La3Zr2TaN6 (C2/m, No. 12); r2SCAN meta-GGA; V_zz(Zr): 3.06 ×10²¹ V/m²; EFG asymmetry parameter η at the Zr site: 0.05; magnitude of the Zr quadrupole coupling constant: 13.0 MHz; highest Zr NQR frequency: 3.91 MHz; V_zz(Ta): 4.24 ×10²¹ V/m²; EFG asymmetry parameter η at the Ta site: 0.35
La4AuAl (P21/m, No. 11); r2SCAN meta-GGA; V_zz(Al): -0.51 ×10²¹ V/m²; EFG asymmetry parameter η at the Al site: 0.97; magnitude of the Al quadrupole coupling constant: 1.81 MHz; highest Al NQR frequency: 0.482 MHz
Sc5Ni2Pt (I4/mcm, No. 140); r2SCAN meta-GGA; V_zz(Ni): 4.85 ×10²¹ V/m²; EFG asymmetry parameter η at the Ni site: 0.55; magnitude of the Ni quadrupole coupling constant: 19.0 MHz; highest Ni NQR frequency: 9.98 MHz
K3BiO3 (I-43m, No. 217); r2SCAN meta-GGA; V_zz(K): 3.71 ×10²¹ V/m²; EFG asymmetry parameter η at the K site: 0.64; magnitude of the K quadrupole coupling constant: 5.41 MHz; highest K NQR frequency: 2.88 MHz; V_zz(Bi): -42.8 ×10²¹ V/m²; EFG asymmetry parameter η at the Bi site: 0.00
CdZn2Se3 (Cc, No. 9); r2SCAN+rVV10; V_zz(Cd): 1.20 ×10²¹ V/m²; EFG asymmetry parameter η at the Cd site: 0.49
InTaO4 (C2/m, No. 12); r2SCAN meta-GGA; V_zz(In): 5.02 ×10²¹ V/m²; EFG asymmetry parameter η at the In site: 0.81; magnitude of the In quadrupole coupling constant: 93.8 MHz; highest In NQR frequency: 14.8 MHz; V_zz(Ta): 4.26 ×10²¹ V/m²; EFG asymmetry parameter η at the Ta site: 0.68
TlAlVF6 (Imma, No. 74); r2SCAN+U; V_zz(V): -1.62 ×10²¹ V/m²; EFG asymmetry parameter η at the V site: 0.88; magnitude of the V quadrupole coupling constant: 2.03 MHz; highest V NQR frequency: 0.399 MHz
Cu2AgZn2Al2 (C2/m, No. 12); r2SCAN meta-GGA; V_zz(Zn): 1.12 ×10²¹ V/m²; EFG asymmetry parameter η at the Zn site: 0.43; magnitude of the Zn quadrupole coupling constant: 3.32 MHz; highest Zn NQR frequency: 0.961 MHz; V_zz(Al): 0.26 ×10²¹ V/m²; EFG asymmetry parameter η at the Al site: 0.05
Y6Mg5Ga (Cmmm, No. 65); r2SCAN meta-GGA; V_zz(Ga): 0.70 ×10²¹ V/m²; EFG asymmetry parameter η at the Ga site: 0.13; magnitude of the Ga quadrupole coupling constant: 2.89 MHz; highest Ga NQR frequency: 1.45 MHz
KIF6 (R-3, No. 148); r2SCAN meta-GGA; V_zz(K): 1.34 ×10²¹ V/m²; EFG asymmetry parameter η at the K site: 0.00; magnitude of the K quadrupole coupling constant: 1.96 MHz; highest K NQR frequency: 0.979 MHz; V_zz(I): -0.02 ×10²¹ V/m²; EFG asymmetry parameter η at the I site: 0.00
MnSbO2(PO4) (Pbcn, No. 60); r2SCAN+U; V_zz(Mn): -5.12 ×10²¹ V/m²; EFG asymmetry parameter η at the Mn site: 0.28; magnitude of the Mn quadrupole coupling constant: 40.9 MHz; highest Mn NQR frequency: 12.1 MHz; V_zz(Sb): -10.6 ×10²¹ V/m²; EFG asymmetry parameter η at the Sb site: 0.86
Sc5Pd4Si6 (Immm, No. 71); r2SCAN meta-GGA; V_zz(Pd): 5.68 ×10²¹ V/m²; EFG asymmetry parameter η at the Pd site: 0.50; magnitude of the Pd quadrupole coupling constant: 90.7 MHz; highest Pd NQR frequency: 26.1 MHz
rhombohedral LaOF; r2SCAN meta-GGA; V_zz(La): 1.27 ×10²¹ V/m²; EFG asymmetry parameter η at the La site: 0.00; magnitude of the La quadrupole coupling constant: 6.35 MHz; highest La NQR frequency: 1.36 MHz; V_zz(O): -0.34 ×10²¹ V/m²; EFG asymmetry parameter η at the O site: 0.00
YMgPd4Al2 (R-3m, No. 166); r2SCAN meta-GGA; V_zz(Al): 1.97 ×10²¹ V/m²; EFG asymmetry parameter η at the Al site: 0.00; magnitude of the Al quadrupole coupling constant: 6.99 MHz; highest Al NQR frequency: 2.10 MHz
CaAuAl6 (P4/mmm, No. 123); r2SCAN meta-GGA; V_zz(Ca): 1.17 ×10²¹ V/m²; EFG asymmetry parameter η at the Ca site: 0.00; magnitude of the Ca quadrupole coupling constant: 1.16 MHz; highest Ca NQR frequency: 0.248 MHz
HfCu2Zn (P63/mmc, No. 194); r2SCAN meta-GGA; V_zz(Hf): -10.5 ×10²¹ V/m²; EFG asymmetry parameter η at the Hf site: 0.00; magnitude of the Hf quadrupole coupling constant: 859 MHz; highest Hf NQR frequency: 184 MHz; V_zz(Cu): -0.18 ×10²¹ V/m²; EFG asymmetry parameter η at the Cu site: 0.00